Simulation summary

With PBEsol ΔSCF on r2SCAN+rVV10 geometries, we obtain for a C atom (in C3H9Si; bonded to 3 H and Si; one of 3 alike) of the adsorbed product of the step O-H* + SiMe3(NMe2) → O-SiMe3* + HNMe2 on α-quartz SiO2(10-10) with 7.6 vicinal silanols per nm² (θ = 0.76 nm⁻²) (remark: not checked against measurements; the product may have lower forms) a shift in carbon 1s binding energy from its value for C bonded to 3 H and one Si in N,N-dimethyltrimethylsilylamine vapour of -0.25 eV.

With r2SCAN ΔSCF on r2SCAN+rVV10 geometries, we obtain for a C atom (in C8H8O2Ru; bonded to 2 H and 2 C; one of 2 alike) of reacted tricarbonyl(1,3-cyclohexadiene)ruthenium (split into C8H8O2Ru (on Cu) and CO (on Cu)) on bare Cu(111) (coverage 1.14 per nm²) (remark: not checked against measurements; other products may be lower; the hole is probably overscreened in this small cell; a charge-transfer final state, so the main line may lie higher) a core-level C 1s binding-energy shift (relative to C bonded to 2 H and 2 C in gaseous Ru(chd)(CO)3, after adding the adsorbate-free surface's work function) of -0.87 eV and a final-state (screening) part of the C 1s shift (relative to C bonded to 2 H and 2 C in gaseous Ru(chd)(CO)3, after adding the adsorbate-free surface's work function) of -1.49 eV.

Calculations on a C atom (bonded to 3 H and Al) of intact adsorbed AlMe3 on bare RuAl (110) substrate (θ = 1.00 nm⁻²) with r2SCAN ΔSCF on r2SCAN+rVV10 geometries (remark: not checked against measurements) yield a C 1s XPS chemical shift vs. gas-phase Al(CH3)3 (its C bonded to 3 H and Al), corrected by adding the work function of the surface without the adsorbate of -1.54 eV, an initial-state part of the C 1s shift (relative to C bonded to 3 H and Al in gaseous AlMe3, after adding the adsorbate-free surface's work function) of 0.41 eV and a final-state (screening) part of the C 1s shift (relative to C bonded to 3 H and Al in gaseous AlMe3, after adding the adsorbate-free surface's work function) of -1.95 eV.

With HSE06 ΔSCF on r2SCAN+rVV10 geometries, we obtain for a C atom (bonded to 3 H and C; one of 4 alike) of intact adsorbed Si(OEt)4 on Al2O3(0001) (α phase, clean surface) (θ = 0.73 nm⁻²) (remark: not checked against measurements) a core-level C 1s binding-energy shift (relative to C bonded to 3 H and C in gaseous Si(OEt)4) of 0.67 eV.

With r2SCAN ΔSCF on r2SCAN+rVV10 geometries, we obtain for a C atom (in C5HF6O2, which has no bond to the surface; bonded to O and 2 C; one of 2 alike) of reacted hexafluoroacetylacetone (enol) (split into C5HF6O2 (with no bond to the surface) and H (on N)) on (0001) surface of β-Si3N4 with NH2 and NH coverages of 6.0 and 6.0 nm⁻² (θ = 0.67 nm⁻²) (remark: not checked against measurements; other products may be lower; less sure, as electrons probably drifted into a level that the hole pulls down) a C 1s ΔBE (ref. C in gas-phase hfacH, bonded to O and 2 C, bonds to non-H atoms 1.23, 1.43 and 1.54 Å) of -3.46 eV and a final-state (screening) part of the C 1s shift (relative to C bonded to O and 2 C in gaseous Hhfac, 1.23, 1.43 and 1.54 Å from its heavy neighbours) of -1.07 eV.

With HSE06 ΔSCF on r2SCAN+rVV10 geometries, we obtain for a C atom (in C2H3O2; bonded to 2 O and C) of reacted acetic acid (split into C2H3O2 (on Hf) and H (on O)) on am-HfO2 with a surface F concentration of 6.7 at./nm² (θ = 0.84 nm⁻²) (remark: not checked against measurements; one small patch, and a learned potential made the glass; the surface is metastable, as it has a lower form; other products may be lower; less sure, as electrons probably drifted into a level that the hole pulls down) a C 1s BE shift (reference: C attached to C and 2 O in AcOH vapor) of -0.44 eV.

With r2SCAN ΔSCF on r2SCAN+rVV10 geometries, we obtain for a C atom (in C3H7ClSi; bonded to 3 H and C) of reacted Si(nPr)Cl3 (split into C3H7ClSi (on O and Ru) and 2 × Cl (on Ru)) on Ru(0001) slab with an ordered (2×2) overlayer of O adatoms in threefold hcp positions (¼ monolayer) (θ = 0.99 nm⁻²) (remark: not checked against measurements; other products may be lower; the hole is probably overscreened in this small cell; a charge-transfer final state, so the main line may lie higher) a core-level C 1s binding-energy shift (relative to C bonded to 3 H and C in gaseous Si(nPr)Cl3, after adding the adsorbate-free surface's work function) of -0.99 eV and a final-state (screening) part of the C 1s shift (relative to C bonded to 3 H and C in gaseous Si(nPr)Cl3, after adding the adsorbate-free surface's work function) of -1.09 eV.

With RPBE ΔSCF on r2SCAN+rVV10 geometries, we obtain for a C atom (in C2H5; bonded to 3 H and C, and to Mo of the surface; one of 2 alike) of the adsorbed product of the step ZnEt* → Zn* + Et* (earlier: ZnEt2 dissociates at its bond to Et) on adsorbate-free Mo (110) facet (θ = 0.89 nm⁻²) (remark: not checked against measurements; the product may have lower forms) a ΔBE (C 1s, adsorbate-free surface WF added) vs. C bonded to 3 H and C in DEZn gas of -0.77 eV.

Calculations on a C atom (bonded to 3 Si at 1.88 Å; 0.0 Å from the defect's centre; 0.4 Å into the amorphous SiO2 from the interface at the Si face (0001) of 4H-SiC) at a C dangling bond (backed by three Si, a C adatom on the hollow site) (charge -1; 0.4 Å into the amorphous SiO2 from the interface at the Si face (0001) of 4H-SiC) in a stack of model 3 of a 4H-SiC slab with SiO2-covered polar surfaces with r2SCAN ΔSCF on HSE06 geometries (remark: atoms' shifts narrowly missed their lab check; one small model of the interface; includes this model's interface dipole) yield a ΔEB(C 1s) relative to the mean EB inside the 4H-SiC without the defect of -1.94 eV.

Calculations on a C atom (bonded to 3 H and C; one of 2 alike) of intact adsorbed iPrOH on bare TiSi2 (001) substrate (C54 phase) (θ = 0.64 nm⁻²) with PBEsol ΔSCF on r2SCAN+rVV10 geometries (remark: not checked against measurements; the thin slab distorts; the surface is metastable, as it has a lower form; the hole is probably overscreened in this small cell) yield a core-level C 1s binding-energy shift (relative to C bonded to 3 H and C in gaseous iPrOH, after adding the adsorbate-free surface's work function) of -0.86 eV.

With r2SCAN ΔSCF on r2SCAN+rVV10 geometries, we obtain for a C atom (bonded to H, 2 C and Pt, and to Ir of the surface) of intact adsorbed Pt(MeCp)Me3 on adsorbate-free Ir (111) facet (θ = 0.98 nm⁻²) (remark: not checked against measurements) a core-level C 1s binding-energy shift (relative to C bonded to H, 2 C and Pt in gaseous Pt(MeCp)Me3, 1.41, 1.43 and 2.33 Å from its heavy neighbours, after adding the adsorbate-free surface's work function) of -0.45 eV, an initial-state part of the C 1s shift (relative to C bonded to H, 2 C and Pt in gaseous Pt(MeCp)Me3, 1.41, 1.43 and 2.33 Å from its heavy neighbours, after adding the adsorbate-free surface's work function) of 1.96 eV and a final-state (screening) part of the C 1s shift (relative to C bonded to H, 2 C and Pt in gaseous Pt(MeCp)Me3, 1.41, 1.43 and 2.33 Å from its heavy neighbours, after adding the adsorbate-free surface's work function) of -2.41 eV.

With PBEsol ΔSCF on r2SCAN+rVV10 geometries, we obtain for a C atom (in C4F5; bonded to C and 2 F; one of 2 alike) of reacted hexafluorobutadiene (split into C4F5 (on Ti) and F (on Ti)) on bare TiN(100) (coverage 0.86 per nm²) (remark: not checked against measurements; other products may be lower) a C 1s CLS (reference: C bonded to 2 F and C in C4F6 gas, adsorbate-free surface WF added) of -4.81 eV.